## Pt2Pd3Cu(110) surface (space group No. 123), 5.8 Å film
r2SCAN results
electron work function: 5.22 eV

## ordered Sn0.4Ge0.2Si0.4 (space group No. 12), Sb(Ge), 1 in 6
MACE-MPA-0 (machine-learned potential) results
substitution energy: 0.24 eV